Simulation summary

ZrCu3Si2 [P4/nmm] by DFT (r2SCAN) -> line resistivity at 8 nm linewidth and 300 K (square cross-section, r2SCAN) 27.9 micro-ohm cm
Cd2 Cu1 Ga1 Te4 [I-42m] by hybrid DFT (HSE06) -> magnetic moment 0.00 μB/atom
BiThTe [P4/nmm] by r2SCAN, for the best-conducting or the mean polarisation -> energy ħω_pl of the lowest plasma resonance (highest-conductivity or mean polarisation) 15.71 eV
Al1 Au1 Hf1 [Pnma] by DFT (r2SCAN) -> E_form -0.59 eV atom⁻¹
Ba2 O3 Tl2 [I2_13] by PBEsol, harmonic -> PBEsol frequency of the lowest zone-center optical mode (imaginary given as negative) 60 cm-1, PBEsol maximum zone-center phonon frequency without the nonanalytic term 395 cm-1, lowest phonon frequency at cell-doubling q-points (PBEsol, negative if imaginary) 38 cm-1, most negative phonon frequency (PBEsol, 0 if no imaginary modes) 0 cm-1, ω_max (PBEsol phonons) 457 cm-1, average phonon frequency (PBEsol) 159 cm-1
BiTiSbO6 [P312] by DFT (r2SCAN) (remark: without LO-TO splitting) -> ω_max(Γ) 666 cm-1
Re2 Ti1 W1 [Fm-3m] by phonons alone in PBEsol, at 300 K -> electronic mean free path ℓ at T = 300 K 22.4 nm
Cu2 S2 Tl1 [I4/mmm] by phonons alone in r2SCAN, at 300 K -> electron MFP at 300 K from r²SCAN 5.4 nm